First-principles data

Compound & Case & Theory & Remark & Result \\
\hline
cyclo[C(CHCH$_{3}$)CHCHCHCH]* → cyclo[C(CHCH$_{2}$)CHCHCHCH]* + H* on Ru(10$\bar{1}$1) & - & optB88-vdW//rev-vdW-DF2 & the same calculation in rev-vdW-DF2 missed its lab check & forward barrier E$_{a}$,fwd, referenced to the adsorbed reactant 0.41 eV; energy of the activated complex relative to the reactant in the gas phase -3.32 eV \\
bond scission of adsorbed CH$_{2}$C(O)CHC(CH)O that gives CH$_{2}$C(O)CHC(C)O* and H* on molybdenum (321) & - & r²SCAN+rVV10//rev-vdW-DF2 & the same calculation in rev-vdW-DF2 missed its lab check & forward barrier E$_{a}$,fwd, referenced to the adsorbed reactant 0.31 eV \\
*Rh(CO)$_{4}$ → *Rh(CO)$_{3}$ + *CO on Rh(111) (CO precoverage 4.0 nm⁻²) & slab cell with a surface area of 1.01 nm² & optB88-vdW//rev-vdW-DF2 & the same calculation in rev-vdW-DF2 missed its lab check on clean surfaces' barriers; a ligand is bound by another atom than usual & forward barrier E$_{a}$,fwd, referenced to the adsorbed reactant 0.10 eV \\
step *Ir(acac)3 → *Ir(CH$_{3}$C(O)CC(CH$_{3}$)O)(acac)2 + *H on the (111) facet of iridium & acac: acetylacetonate & RPBE//rev-vdW-DF2 & the reactant is unbound in this method, so this means little & forward barrier E$_{a}$,fwd, referenced to the adsorbed reactant 0.55 eV \\
the reaction AlCl3* → AlCl2* + Cl* on Al-terminated Al3Ta(110) & - & RPBE//rev-vdW-DF2 & - & forward barrier E$_{a}$,fwd, referenced to the adsorbed reactant 0.44 eV; energy of the activated complex relative to the reactant in the gas phase -1.01 eV \\
Ta(NH$_{3}$)* → Ta(NH$_{2}$)* + H* on the N-terminated ε-TaN(10$\bar{1}$1) surface & - & optB88-vdW//rev-vdW-DF2 & the same calculation in rev-vdW-DF2 missed its lab check; the barrier may be too low, as DFT didn't follow the whole path & forward barrier E$_{a}$,fwd, referenced to the adsorbed reactant 0.35 eV \\
elementary step C$_{2}$H$_{2}$* → CHC* + H* on the Si-terminated (011) surface of PtSi (axes b < a < c) & - & RPBE//rev-vdW-DF2 & - & forward barrier E$_{a}$,fwd, referenced to the adsorbed reactant 2.15 eV; energy of the activated complex relative to the reactant in the gas phase 0.28 eV \\
reaction CH* → C* + H* on Al/Sc-terminated Al3Sc(111) precovered with 14.6 N per nm² & slab cell with a surface area of 1.16 nm² & r²SCAN+rVV10//rev-vdW-DF2 & the same calculation in rev-vdW-DF2 missed its lab check on clean surfaces' barriers; the surface itself rearranges; the layer rearranges into a lower form than its reference; the layer has a lower arrangement that the search missed; the barrier may be too high, as the path starts above the reactants' lowest state; counts from the reactant's rearranged layer; may include a further rebuilding of the surface & forward barrier E$_{a}$,fwd, referenced to the adsorbed reactant 1.97 eV \\